Calculated properties

Crystal & Symmetry & Theory & Result \\
\hline
ordered Ta0.5Nb0.5O2Cl & #6 & a calculation of effective masses (r2SCAN on HSE06+D3's structure, without spin-orbit coupling) & mean hole mass 2.40 mₑ; density-of-states mass of the electrons 1.58 mₑ; electron mass in the lightest direction 0.36 mₑ; electrons' distance to the next band at their edge 0.53 eV; density-of-states mass of the holes 4.10 mₑ; hole mass in the lightest direction 1.11 mₑ \\
CuSeCN & P63mc & r2SCAN+D4, averaged at 300 K & mean hole mass 0.84 mₑ \\
CdMg2As2 & #164 & a calculation of effective masses (r2SCAN on HSE06's structure, without spin-orbit coupling) & mean hole mass 0.42 mₑ; density-of-states mass of the electrons 0.74 mₑ; electron mass in the lightest direction 0.17 mₑ; electron mass in the heaviest direction 0.23 mₑ; electrons' distance to the next band at their edge 1.86 eV; density-of-states mass of the holes 1.88 mₑ \\
HfTiSe2S4 & Pm & r2SCAN+D4, averaged at 300 K & mean hole mass 1.14 mₑ \\
NbCa2N3 & #2 & r2SCAN, averaged at 300 K & mean hole mass 0.87 mₑ \\
Nb3Pb2TlO10 & #156 & r2SCAN, averaged at 300 K & mean hole mass 41.03 mₑ \\
Mo2WTe6 & #160 & a calculation of effective masses (r2SCAN on HSE06+D3's structure, without spin-orbit coupling) & mean hole mass 2.15 mₑ; density-of-states mass of the electrons 1.61 mₑ; electron mass in the lightest direction 0.42 mₑ; electron mass in the heaviest direction 0.55 mₑ; electrons' distance to the next band at their edge 0.58 eV; density-of-states mass of the holes 1.94 mₑ \\
Sn3(BO3)2 & R-3c & r2SCAN+rVV10, averaged at 300 K & mean hole mass 3.21 mₑ \\